Formula  Space group  Method  Remark  Total magnetic moment per atom [μ_B/atom]
In1 La2 Sc1  Fm$\bar{3}$m  DFT (PBE)  -  0.18
Li3SrAlS4  I222  r2SCAN+rVV10  -  0.00
Th2Hf2GeSb  I4mm  r2SCAN meta-GGA  -  0.00
La1 Re4 Zr1  P$\bar{3}$m1  DFT (PBE)  -  0.00
Cu2 P2 Se1 Sr3  R$\bar{3}$m  r2SCAN+rVV10  -  0.00
Tm5Pd2Bi  I4/mcm  r2SCAN meta-GGA  4f moments left out  0.00
Mn2SCl2  P-3m1  r2SCAN+rVV10  -  0.00
Ba1 Ga1 Ge1 H1  P3m1  r2SCAN meta-GGA  -  0.00
CaRe4Al8  I4/mmm  r2SCAN meta-GGA  -  0.00
Cs2 S1  Pnma  r2SCAN+rVV10  -  0.00
Al1 Ge1 La2  Amm2  DFT (PBE)  -  0.09
ScNi2In  Fm-3m  r2SCAN meta-GGA  -  0.00
Bi2 Cl1 O4 Y1  P4/mmm  r2SCAN+D4  -  0.00
LaThAl6  P-6m2  r2SCAN meta-GGA  -  0.00
K1 S2 Sc1  R$\bar{3}$m  DFT (PBE)  -  0.00
InSbO4  P21212  optB86b-vdW  -  0.00